First-principles data

| Crystal | Space group | measured | Functional | Result |
|---|---|---|---|---|
| LiY2B6 | #127 | - | DFT (PBE) | ρ_calc 4.27 g cm⁻³; energy above the convex hull of competing phases 107 meV atom⁻¹; energy of cohesion 5.71 eV per atom; total DOS at the Fermi energy 0.29 per eV per atom |
| Li3Ti3Cl14 | #1 | - | r²SCAN+rVV10 | ρ_calc 2.32 g cm⁻³; energy above the convex hull of competing phases 31 meV atom⁻¹; energy of cohesion 3.85 eV per atom |
| sodium nitrate (NaNO3) | #15 | NaNO3 (R-3c): cohesive energy = 1795.4 kJ/mol (enthalpy of atomisation at 298.15 K); NaNO3 (soda niter, R-3c): density = 2.29 g/cm³ (from specific gravity) | r2SCAN meta-GGA | ρ_calc 2.22 g cm⁻³; energy of cohesion 3.85 eV per atom |
| Rb2AuAlAs2 | P42/m | - | r2SCAN meta-GGA | ρ_calc 4.93 g cm⁻³; energy above the convex hull of competing phases -4 meV atom⁻¹; energy of cohesion 3.02 eV per atom |
| Cs4KLiGa2F12 | R-3m | - | r2SCAN meta-GGA | ρ_calc 4.47 g cm⁻³; energy above the convex hull of competing phases -6 meV atom⁻¹; energy of cohesion 4.16 eV per atom |
| MnAl2Te4 | #82 | - | r2SCAN meta-GGA | ρ_calc 4.56 g cm⁻³; energy above the convex hull of competing phases -12 meV atom⁻¹; energy of cohesion 3.37 eV per atom |
| BiCdO2Cl | P4mm | - | rev-vdW-DF2 | ρ_calc 6.32 g cm⁻³; energy above the convex hull of competing phases 18 meV atom⁻¹ |
| NaReO3 | R-3c | - | r2SCAN meta-GGA | ρ_calc 7.62 g cm⁻³; energy above the convex hull of competing phases 18 meV atom⁻¹; energy of cohesion 5.28 eV per atom; total DOS at the Fermi energy 0.28 per eV per atom |
| RbKFe2O4 | C2221 | - | r2SCAN meta-GGA | ρ_calc 3.75 g cm⁻³; energy above the convex hull of competing phases 7 meV atom⁻¹; energy of cohesion 4.57 eV per atom |
| TiIr2 | #62 | - | DFT (PBE) | ρ_calc 16.16 g cm⁻³; energy above the convex hull of competing phases 57 meV atom⁻¹; energy of cohesion 7.37 eV per atom; total DOS at the Fermi energy 0.44 per eV per atom |
| Cs2Na3TlO4 | Ibam | - | r2SCAN meta-GGA | ρ_calc 5.00 g cm⁻³; energy above the convex hull of competing phases 43 meV atom⁻¹; energy of cohesion 3.07 eV per atom |
| LaAcMo2N6 | #6 | - | r²SCAN+D4 | ρ_calc 8.01 g cm⁻³ |
| Pa2VO6 | #12 | - | r²SCAN+rVV10 | ρ_calc 9.17 g cm⁻³; energy above the convex hull of competing phases 10 meV atom⁻¹; energy of cohesion 7.49 eV per atom; total DOS at the Fermi energy 0.32 per eV per atom |
| glaserite-type K3LuV2O8 | - | - | r2SCAN meta-GGA | ρ_calc 3.89 g cm⁻³; energy above the convex hull of competing phases -37 meV atom⁻¹; energy of cohesion 5.58 eV per atom |
| rhodium diantimonide (RhSb2) | #205 | RhSb2 (P21/c): density = 8.89 g/cm³ (X-ray density) | r2SCAN meta-GGA | ρ_calc 8.64 g cm⁻³; energy above the convex hull of competing phases 141 meV atom⁻¹; energy of cohesion 3.87 eV per atom; total DOS at the Fermi energy 0.75 per eV per atom |
| LiIrBeSi | #216 | - | DFT (PBE) | ρ_calc 8.45 g cm⁻³; energy above the convex hull of competing phases 14 meV atom⁻¹; energy of cohesion 4.81 eV per atom; total DOS at the Fermi energy 0.42 per eV per atom |
| KIrCl2F4 | #15 | - | r2SCAN meta-GGA | ρ_calc 4.04 g cm⁻³; energy of cohesion 3.51 eV per atom |
| AcHBr2 | P63/mmc | - | rev-vdW-DF2 | ρ_calc 5.83 g cm⁻³; energy above the convex hull of competing phases -13 meV atom⁻¹ |
| Ba2PBr | R-3m | density = 4.33 g/cm³ (anti-α-NaFeO2 type) | r²SCAN+rVV10 | ρ_calc 4.34 g cm⁻³; energy of cohesion 4.22 eV per atom |
| lead iodide (PbI2) | #60 | PbI2 (C6 type, P-3m1): density = 6.06 g/cm³; PbI2 (P-3m1): cohesive energy = 1.97 eV per atom | DFT (PBE) | ρ_calc 5.43 g cm⁻³; energy above the convex hull of competing phases 38 meV atom⁻¹; energy of cohesion 2.49 eV per atom |
| UO2Br2 | Pnma | - | r²SCAN+rVV10 | ρ_calc 6.29 g cm⁻³; energy above the convex hull of competing phases -8 meV atom⁻¹; energy of cohesion 5.30 eV per atom |
| Ca2Zn2GeN4 | R-3m | - | r2SCAN meta-GGA | ρ_calc 5.28 g cm⁻³; energy above the convex hull of competing phases 198 meV atom⁻¹; energy of cohesion 3.81 eV per atom |
| Sr2MnWO6 | I4/m | Sr2MnWO6 (cubic, (NH4)3FeF6 type, Fm-3m): density = 6.59 g/cm³ (calculated from lattice constant) | r²SCAN+U | ρ_calc 6.55 g cm⁻³; energy above the convex hull of competing phases -38 meV atom⁻¹ |
| barium digermanide (BaGe2) | #194 | BaGe2 (orthorhombic BaSi2 type, Pnma): density = 5.14 g/cm³ | r2SCAN meta-GGA | ρ_calc 5.64 g cm⁻³; energy above the convex hull of competing phases 44 meV atom⁻¹; energy of cohesion 3.85 eV per atom; total DOS at the Fermi energy 0.20 per eV per atom |
| ScCrF5 | #51 | - | r²SCAN+U+rVV10 | ρ_calc 3.34 g cm⁻³; energy above the convex hull of competing phases 39 meV atom⁻¹ |
| CsVOF3 | #55 | - | r²SCAN+U | ρ_calc 4.13 g cm⁻³; energy above the convex hull of competing phases -4 meV atom⁻¹ |
| Li2IrTl | #225 | - | r2SCAN meta-GGA | ρ_calc 11.80 g cm⁻³; energy above the convex hull of competing phases 208 meV atom⁻¹; energy of cohesion 3.15 eV per atom; total DOS at the Fermi energy 0.28 per eV per atom |
| PdSe5 | #2 | - | r²SCAN+rVV10 | ρ_calc 5.64 g cm⁻³; energy above the convex hull of competing phases 86 meV atom⁻¹; energy of cohesion 3.07 eV per atom |
| U2N2Te | #139 | density = 10.64 g/cm³ ((Na0.25Bi0.75)2O2Cl type, X-ray density) | r2SCAN meta-GGA | ρ_calc 10.76 g cm⁻³; energy of cohesion 6.23 eV per atom |
| ErCdGa | #189 | - | r2SCAN meta-GGA | ρ_calc 9.06 g cm⁻³; energy above the convex hull of competing phases -37 meV atom⁻¹; total DOS at the Fermi energy 0.12 per eV per atom |
| Hf3Nb2N4 | #166 | - | r2SCAN meta-GGA | ρ_calc 11.65 g cm⁻³; energy of cohesion 7.23 eV per atom; total DOS at the Fermi energy 0.26 per eV per atom |
| Na3VCl6 | #193 | - | r²SCAN+rVV10 | ρ_calc 2.11 g cm⁻³; energy above the convex hull of competing phases 18 meV atom⁻¹; energy of cohesion 3.57 eV per atom |